First-principles data

optB86b-vdW gives InBrF2 in C2/m an atomic volume of 21 Å3/atom.

optB86b-vdW gives Ba(BrO3)2 in Cm a calculated VBM–CBM gap of 3.8 eV.

DFT-r2SCAN gives Ra2Pd2Cd in Immm a crystal density of 8.58 g cm⁻³, a decomposition energy (negative if stable) of 33 meV per atom, an E_coh per atom of 2.88 eV per atom and a Fermi-level density of states of 0.66 per eV per atom.

DFT-r2SCAN predicts that Zr5HTe4 in I4/m has a spin polarization P of the electric current (P < 0 for minority spin) of 0.0 %, a smallest principal value of the plasma frequency tensor of 2.28 eV, a ħω_p,max (r2SCAN) of 2.82 eV, a resistivity × mean free path (ρλ) of 33.0 10⁻¹⁶ Ω m², a best-axis resistivity scaling figure of merit ρ_0 × λ of 24.7 10⁻¹⁶ Ω m² and a resistivity–mean free path product along the least favorable axis of 39.7 10⁻¹⁶ Ω m².

r²SCAN+rVV10, averaged at 300 K gives ordered Mg0.5Zn0.5As2 in F222 a mean hole effective mass m_h* of 0.34 m_e.

DFT-r2SCAN gives SrAg4Cd in P-6m2 a ΔH_f of -0.2 eV per atom.

DFT-PBEsol predicts that ZrBe2 in P63/mmc has a net spin moment of 0.0 μB per atom.

DFT-HSE06 predicts that SrLuCuTe3 in Cmcm has a calculated VBM–CBM gap of 1.2 eV.

DFT-r2SCAN gives Li2NbSbO6 in R3 a crystal density of 4.79 g cm⁻³ and an E_coh per atom of 5.16 eV per atom.

r²SCAN+rVV10 gives LiSc2AuSn2 in P-4m2 a crystal density of 6.80 g cm⁻³, an E_coh per atom of 4.08 eV per atom and a Fermi-level density of states of 0.143 per eV per atom.

DFT-r2SCAN predicts that Nd2Ti2O5Se2 in I4/mmm (remark: without LO-TO splitting) has a top zone-centre optical mode of 865 cm-1.

at 0 K, r²SCAN gives CsHf2O3(OH)3 in R3 a max. clamped EO coefficient r_ij of 3.78 pm/V, a clamped Pockels figure of merit n³r maximised over direction of 20.3 pm/V and a largest clamped electro-optic figure of merit n³r/ε with ε along the field of 1.53 pm/V.

r²SCAN, of the electrons alone, at long wavelengths predicts that KH3F4 in R3 has an index of refraction of 1.253 and a birefringence magnitude of 0.041.

DFT-r2SCAN predicts that PbGeTa2S4 in P-3m1 has a crystal density of 7.70 g cm⁻³, an E_coh per atom of 5.19 eV per atom and a Fermi-level density of states of 0.302 per eV per atom.

DFT-r2SCAN gives Rb2Y2W3O13 in C2/c a crystal density of 4.51 g cm⁻³, a decomposition energy (negative if stable) of 117 meV per atom and an E_coh per atom of 6.24 eV per atom.

anisotropic Eliashberg theory in PBEsol predicts that gamma-MoC in P-6m2 has a superconducting transition temperature from anisotropic Eliashberg theory of 0.0 K. Experiment gives MoC (phase not stated) a superconducting temperature of 14.3 K (highest reported).

r²SCAN+rVV10 predicts that TlAsF6 in R-3 has a frequency of the highest optical mode at q = 0 neglecting LO–TO splitting of 667 cm-1, a wavenumber of the most intense Raman band in the 120–400 cm⁻¹ region of 363 cm-1, an absolute Raman efficiency of the dominant line in the 120–400 cm⁻¹ window of 15.3 10⁻⁹ per cm and steradian, a Raman efficiency summed over all non-longitudinal modes between 120 and 400 cm⁻¹ of 29.5 10⁻⁹ per cm and steradian and a fraction of the full spectrum's integrated Raman intensity due to the strongest line from 120 to 400 cm⁻¹ of 7 %.

DFT-r2SCAN predicts that KBiO2 in C2/c has a crystal density of 6.09 g cm⁻³, a decomposition energy (negative if stable) of -51 meV per atom and an E_coh per atom of 3.70 eV per atom.

DFT-r2SCAN gives LuCuO2 in P63/mmc a crystal density of 7.76 g cm⁻³, a decomposition energy (negative if stable) of 28 meV per atom and an E_coh per atom of 6.05 eV per atom.

DFT-PBEsol predicts that LuYSb2 in R-3m has a lowest principal resistivity ρ_min at 300 K (phonon scattering only) of 17.12 uOhm cm, a maximum-to-minimum directional resistivity ratio of 1.00, a resistivity due to phonon scattering at 77 K, calculated with Ziman's formula of 2.86 uOhm cm, a phonon-limited TCR at 300 K of 0.36 % per K, a Drude relaxation time at 300 K of 35.2 fs and a plasma frequency (PBEsol) of 2.85 eV.

a calculation of effective masses (r²SCAN on HSE06's structure, without spin-orbit coupling) predicts that KCuZrSe3 in Cmmm has a m_h* along the lightest direction of 0.22 m_e, an energy separation to the next band at the valence band maximum of 0.31 eV, a smallest vertical gap to the next band up among states near the conduction band edge of 0.23 eV, a smallest energy separation to the next band among states near the valence band maximum of 0.20 eV, an energy separation between the CBM and the opposite-spin conduction band edge of 0.00 eV and a splitting between the spin-up and spin-down valence band maxima of 0.00 eV.

DFT-r2SCAN gives ThAgSbO in P4/nmm a G of 49 GPa and a Young's modulus E of 126 GPa.

DFT-r2SCAN predicts that Tl2TeCl6 in Fm-3m has a ΔH_f of -1.0 eV per atom.

DFT-HSE06 gives BaPb4(PO4)3(OH) in P63 a calculated VBM–CBM gap of 5.1 eV.